Computed values

When WGe2 on InAlAs2(110) is calculated with r2SCAN with HSE06 band edges (remark: this method failed a lab check: a barrier's change between two contacts on one III–V crystal; this method failed a lab check: a barrier's change between two nitrides or other such compounds on Si or Ge), the n-type Schottky barrier is 0.46 eV and the p-type Schottky barrier is 0.90 eV.
When HgCdTe2(100) [zincblende (110)] with a Ga2AsP(100) [zincblende (110)] overlayer is calculated with r2SCAN+rVV10, the separation work is 0.59 J m-2, the minimum interfacial distance is 2.49 Å and the interfacial dipole is 0.03 eV.
When Ni(001) on LiGaO2(010) (β-NaFeO2 structure) is calculated with r2SCAN+rVV10 (remark: this method failed a lab check: a work of adhesion's change between two substrates), the ideal work of separation (W_sep) is 1.83 J m-2, the min(W_sep, 2γ_metal) is 1.83 J m-2 and the Young's contact angle is 112 °.
When the InxAl1−xP (x = 0.6875)/InxAl1−xAs (x = 0.5625) heterojunction, strained to InP (001) is calculated with HSE06 + spin-orbit coupling, the CBO (In0.5625Al0.4375As relative to In0.6875Al0.3125P) is -0.273 eV, the VBO (In0.6875Al0.3125P relative to In0.5625Al0.4375As) is -0.269 eV, the calculated bandgap of In0.6875Al0.3125P is 1.835 eV and the calculated bandgap of In0.5625Al0.4375As is 1.293 eV.